At the MACE-MPA-0 (machine-learned potential) level, Ti3Ru (Fm-3m) shows a ΔE (vs. Immm phase) of 100.6 meV per atom.